DFT results

HSE06 on r2SCAN geometries run on amorphous indium-zinc oxide (1:5 In:Zn), Zn atom (bonded to 4 O; 3.18 Å from the defect) at interstitial H (charge +1; as a hydroxyl; nearest metals Zn at 2.3 Å, Zn at 2.4 Å, Zn at 2.6 Å, Zn at 2.7 Å and Zn at 2.8 Å) (remark: such values missed their lab check; a learned potential made the glass; includes a lasting rearrangement of the glass; the sign means little, as η is near 1) finished: ⁶⁷Zn NMR quadrupolar coupling parameter C_Q = -15.6 MHz
r²SCAN run on amorphous gallium-zinc oxide (1:2 Ga:Zn), Zn atom (bonded to 4 O; 3.45 Å from the defect) at an O vacancy holding one H (charge +1; as H on metal; the missing O was bonded to 1 Ga and 3 Zn; nearest metals Ga at 1.8 Å, Zn at 2.3 Å, Zn at 2.4 Å, Zn at 2.5 Å and Zn at 3.6 Å) (remark: such values missed their lab check; a learned potential made the glass) finished: ⁶⁷Zn NMR quadrupolar coupling parameter C_Q = 3.6 MHz, EFG asymmetry parameter η = 0.35
LAK on r2SCAN geometries run on amorphous gallium-zinc oxide (1:1 Ga:Zn), Zn atom (bonded to 4 O; 3.88 Å from the defect) at interstitial H (charge -1; as H on metal; nearest metals Zn at 1.7 Å, Zn at 1.7 Å, Zn at 2.8 Å, Zn at 3.1 Å and Ga at 3.2 Å) (remark: such values missed their lab check; a learned potential made the glass; usually not the lowest form at this charge) finished: ⁶⁷Zn NMR quadrupolar coupling parameter C_Q = 21.2 MHz
HSE06 on r2SCAN geometries run on a-InGaZnO (In:Ga:Zn = 5:1:6), Zn atom (bonded to 5 O; 3.99 Å from the defect) at an O vacancy holding one H (charge -1; as H on metal; the missing O was bonded to 4 Zn; nearest metals Zn at 1.8 Å, Zn at 1.9 Å, Zn at 2.1 Å, Zn at 2.1 Å and Ga at 3.5 Å) (remark: such values missed their lab check; a learned potential made the glass; it may ionize in a larger cell; metals trap two of the electrons, and in HSE06 such forms are almost never as stable as charge +1) finished: ⁶⁷Zn NMR quadrupolar coupling parameter C_Q = 20.4 MHz
r²SCAN run on a-InGaZnO (In:Ga:Zn = 2:1:3), Zn atom (bonded to 4 O; 2.98 Å from the defect) at interstitial H (charge -1; as a hydroxyl; nearest metals Zn at 2.5 Å, Ga at 2.7 Å, Zn at 2.7 Å, In at 2.9 Å and In at 2.9 Å) (remark: such values missed their lab check; a learned potential made the glass; it may ionize in a larger cell; metals trap two of the electrons, and in HSE06 such forms are almost never as stable as charge +1; includes a lasting rearrangement of the glass) finished: ⁶⁷Zn NMR quadrupolar coupling parameter C_Q = 33.0 MHz, EFG asymmetry parameter η = 0.84
HSE06 on r2SCAN geometries run on amorphous gallium-zinc oxide (2:1 Ga:Zn), Zn atom (bonded to 4 O; 3.41 Å from the defect) at an O vacancy with one H 3.0 Å away (charge -1; as H on metal; the missing O was bonded to 2 Ga and 2 Zn; the metals nearest to the vacant site are Ga at 1.1 Å, Ga at 1.7 Å, Zn at 2.5 Å, Ga at 3.2 Å and Zn at 3.4 Å) (remark: such values missed their lab check; a learned potential made the glass; metals trap two of the electrons; includes a lasting rearrangement of the glass) finished: ⁶⁷Zn NMR quadrupolar coupling parameter C_Q = -31.5 MHz
r²SCAN run on a-InGaZnO (In:Ga:Zn = 1:1:2), Zn atom (bonded to 4 O and 1 H; to 4 O without the defect; 1.97 Å from the defect) at an O vacancy holding two H (charge 0; as two H on metals; the missing O was bonded to 1 In, 1 Ga and 2 Zn; nearest metals In at 2.1 Å, Zn at 2.1 Å, Zn at 2.1 Å, Ga at 2.5 Å and Zn at 3.4 Å) (remark: such values missed their lab check; a learned potential made the glass) finished: ⁶⁷Zn NMR quadrupolar coupling parameter C_Q = -7.3 MHz, EFG asymmetry parameter η = 0.51
LAK on r2SCAN geometries run on amorphous In-Ga-Zn oxide (In:Ga:Zn = 1:4:1), Zn atom (neighbours O at 1.92, 1.94 and 1.98 Å; H at 1.79 Å; nearest metal Ga at 2.89 Å; 1.79 Å from the defect) at an O vacancy holding one H (charge -1; as H on metal; the missing O was bonded to 1 In, 1 Ga and 1 Zn; nearest metals Ga at 1.5 Å, In at 1.8 Å, Zn at 2.3 Å, In at 3.4 Å and Ga at 3.6 Å) (remark: such values missed their lab check; a learned potential made the glass; metals trap two of the electrons, and in HSE06 such forms are almost never as stable as charge +1) finished: ⁶⁷Zn NMR quadrupolar coupling parameter C_Q = 33.8 MHz, EFG asymmetry parameter η = 0.26
LAK on r2SCAN geometries run on amorphous indium-zinc oxide (1:2 In:Zn), Zn atom (bonded to 4 O; 2.48 Å from the defect) at interstitial H (charge +1; as a hydroxyl; nearest metals Zn at 2.5 Å, Zn at 2.5 Å, Zn at 2.7 Å, Zn at 2.7 Å and In at 2.8 Å) (remark: such values missed their lab check; a learned potential made the glass) finished: ⁶⁷Zn NMR quadrupolar coupling parameter C_Q = 19.3 MHz
r²SCAN run on amorphous gallium-zinc oxide (1:5 Ga:Zn), Zn atom (bonded to 4 O; 3.83 Å from the defect) at interstitial H (charge -1; as a hydroxyl; nearest metals Ga at 2.4 Å, Zn at 2.6 Å, Zn at 2.7 Å, Zn at 2.8 Å and Zn at 2.8 Å) (remark: such values missed their lab check; a learned potential made the glass; metals trap two of the electrons, and in HSE06 such forms are almost never as stable as charge +1; includes a lasting rearrangement of the glass) finished: ⁶⁷Zn NMR quadrupolar coupling parameter C_Q = 17.8 MHz, EFG asymmetry parameter η = 0.88
r²SCAN run on amorphous indium-zinc oxide (1:3 In:Zn), Zn atom (bonded to 4 O; 1.80 Å from the defect) at an O vacancy (charge +2; the missing O was bonded to 4 Zn; nearest metals Zn at 1.8 Å, Zn at 1.9 Å, Zn at 2.0 Å, Zn at 2.1 Å and Zn at 3.0 Å) (remark: such values missed their lab check; a learned potential made the glass; the sign means little, as η is near 1) finished: ⁶⁷Zn NMR quadrupolar coupling parameter C_Q = 7.2 MHz, EFG asymmetry parameter η = 0.90
HSE06 on r2SCAN geometries run on amorphous In-Ga-Zn oxide (In:Ga:Zn = 1:1:4), Zn atom (bonded to 4 O; 3.00 Å from the defect) at an O vacancy (charge 0; the missing O was bonded to 3 Zn; nearest metals Zn at 1.6 Å, Zn at 1.7 Å, Zn at 2.1 Å, Zn at 3.0 Å and Zn at 3.0 Å) (remark: such values missed their lab check; a learned potential made the glass) finished: ⁶⁷Zn NMR quadrupolar coupling parameter C_Q = 17.8 MHz
LAK on r2SCAN geometries run on amorphous In-Ga-Zn oxide (In:Ga:Zn = 1:3:6), Zn atom (bonded to 4 O; 3.50 Å from the defect) at interstitial H (charge -1; as a hydroxyl; nearest metals Zn at 2.4 Å, Ga at 2.4 Å, Zn at 2.5 Å, Zn at 2.6 Å and Ga at 2.6 Å) (remark: such values missed their lab check; a learned potential made the glass; metals trap two of the electrons, and in HSE06 such forms are almost never as stable as charge +1; includes a lasting rearrangement of the glass) finished: ⁶⁷Zn NMR quadrupolar coupling parameter C_Q = 34.1 MHz
r2SCAN with semicore states run on amorphous indium-zinc oxide (1:1 In:Zn), Zn atom (bonded to 4 O at 1.88 to 1.97 Å), defect-free, melt-quenched sample 7 (remark: such values missed their lab check; a learned potential made the glass) finished: ⁶⁷Zn NMR quadrupolar coupling parameter C_Q = 22.5 MHz
LAK on r2SCAN geometries run on a-InGaZnO (In:Ga:Zn = 2:1:2), Zn atom (bonded to 4 O; 2.61 Å from the defect) at an O vacancy (charge 0; the missing O was bonded to 2 In and 1 Zn; nearest metals In at 1.9 Å, Zn at 2.3 Å, Zn at 2.6 Å, In at 2.7 Å and Zn at 3.2 Å) (remark: such values missed their lab check; a learned potential made the glass; it may ionize in a larger cell; the sign means little, as η is near 1) finished: ⁶⁷Zn NMR quadrupolar coupling parameter C_Q = -18.7 MHz
LAK on r2SCAN geometries run on a-InGaZnO (In:Ga:Zn = 2:3:1), Zn atom (bonded to 4 O; 3.67 Å from the defect) at an O vacancy holding two H (charge 0; as two H on metals; the missing O was bonded to 1 In and 2 Ga; nearest metals In at 1.9 Å, Ga at 2.0 Å, Ga at 2.5 Å, Ga at 3.2 Å and Ga at 3.6 Å) (remark: such values missed their lab check; a learned potential made the glass; includes a lasting rearrangement of the glass) finished: ⁶⁷Zn NMR quadrupolar coupling parameter C_Q = 20.4 MHz